Simulation summary

When CrW2CN2 [Amm2] (-1% uniaxial strain along [100]) is calculated with PET-OMat-S (machine-learned potential), the volume per atom is 9.7 Å³/atom. We ran LAK on HfTi2IrSi4 (hafnium titanium iridium silicide) [Pm, #6] (ε_biax = +3% in the (001) plane) and found that its near-Fermi-level density of states (DOS, window half-width ≈ 0.2 eV) is 0.454 states/eV per atom. We ran PBE on the Ho-Co-Sn compound HoCo4Sn12 [Im-3, #204] and found that its formation energy per atom is -0.07 eV per atom. We ran PBEsol on YLu2ScO6 [R3] and found that its direction-averaged hole mass mh (harmonic mean) is 1.210 m0. We ran BLYP on the Mn-Fe-Pt-Co compound MnFePtCo5 [Pmmm, #47] and found that its magnetic moment is 1.53 μB/atom. We ran PET-OMat-S (machine-learned potential) on the Ti-Nb-Al compound TiNbAl6 [Cmmm, #65] and found that its volume per atom is 16.0 Å³/atom. We ran rSCAN on LaBiTi2O6 (lanthanum bismuth titanium oxide) [P4/mmm, #123] (at the lattice parameters of LaBiAl2O6) and found that its near-Fermi-level density of states (DOS, window half-width ≈ 0.2 eV) is 0.511 states/eV per atom. We ran PET-OMat-S+D3(BJ) (machine-learned potential) on Sb4Se3Te3 [P-1] (+2% biaxial strain in the (001) plane) and found that its E(ε) − E(0) is 3.341 meV atom⁻¹ and its mean in-plane stress σ∥ (positive = tensile) is 0.869 GPa.